[r²SCAN] LiBaYO3 in Cmcm, #63: quadrupole coupling size (Ba) = 38.8 MHz, highest NQR line (Ba) = 20.4 MHz, field gradient Vzz (Y) = 6.48 ×10²¹ V/m², field gradient's asymmetry (Y) = 0.27
[r2SCAN+rVV10] C13H12ClCuN9S in Cmc21, #36: quadrupole coupling size (S) = 36.1 MHz, highest NQR line (S) = 18.0 MHz, field gradient Vzz (Cl) = -4.03 ×10²¹ V/m², field gradient's asymmetry (Cl) = 0.34, quadrupole coupling size (Cl) = 7.96 MHz, highest NQR line (Cl) = 4.06 MHz